Simulation summary

At the LAK level, a neutral titanium antisite on the aluminum site (TiAl) in gamma-TiAl (P4/mmm, tetragonal) (32-atom cell, Al-rich) (remark: doubtful: it includes the strain energy of another functional's geometry) shows a formation energy E_f of 2.26 eV. According to HSE06, the (110) surface of NiBi2 (Pa-3) (9.2 Å film) has a N(E) within ~0.2 eV of EF of 0.397 states/eV per atom. At the r²SCAN level, tetragonal MnN(110) (I4/m, tetragonal) (15.8 Å film) shows a WF of 5.38 eV. According to SevenNet-0 (machine-learned potential), an isolated sheet of monoclinic In2Sb2S3Te3 (Pm, monoclinic) (1 layer) (remark: doubtful: it includes the strain energy of another functional's geometry) has an E_form of -0.28 eV atom⁻¹. At the HSE03 level, tetragonal FeMoO4Cl (P4/nmm, tetragonal) (remark: not the ground state) shows a net magnetic moment μ of 0.71 Bohr magnetons per atom. According to r²SCAN, a (001) thin film of ScSe2 (about 10 Å thick) has an ionisation energy of 5.41 eV. According to LDA, Au substituting for Fe in WFeCo2 (P4/mmm) (1 in 8) has a N(E) within ~0.4 eV of EF of 0.975 states/eV per atom. According to HSE06, hexagonal IrB(11-20) (P-6m2, hexagonal) (4.5 Å film) has a calculated energy band gap of 0.00 eV. According to r²SCAN, monoclinic Au7Ag2In2(110) (C2/m, monoclinic) (18.6 Å film) has a surface energy γ of 0.88 J m⁻². According to SCAN+rVV10, monoclinic La3Ni3Au3Sn5Sb (P2, monoclinic) (far pair) has a N(E) within ~0.4 eV of EF of 0.392 states/eV per atom. According to MACE-MPA-0 (machine-learned potential), RhNiCu4 (P4/mmm) has an atomic volume of 12.3 Å³/atom. At the HSE06 level, rhombohedral Rh3Cu(11-20) (R-3m, rhombohedral) (8.0 Å film) (remark: doubtful: it includes the strain energy of another functional's geometry) shows a surface energy γ of 2.31 J m⁻². According to r²SCAN, palladium replacing bismuth (PdBi) (5-fold site) in HP-Bi2O3 (P31c, trigonal) (12.5% Pd) has a c lattice constant of 6.036 Å, an average distance from the impurity site to the 5 nearest atoms of 2.074 Å and a change in cell volume per atom of -2.185 %. According to r²SCAN, the (100) surface of Rh3Ga (I4/mmm) (7.7 Å film) has a N(E) within ~0.2 eV of EF of 1.045 states/eV per atom. At the HSE06 level, tetragonal VOF (P41212, tetragonal) shows an atomic volume of 10.9 Å³/atom. At the vdW-DF2 level, orthorhombic Pd4Pt2Ge3 (Amm2, orthorhombic) shows an E_form of -0.32 eV atom⁻¹.